* GaCd2AgS4 [Pmn2_1, #31]: PBEsol formation energy from the elements -0.58 eV atom⁻¹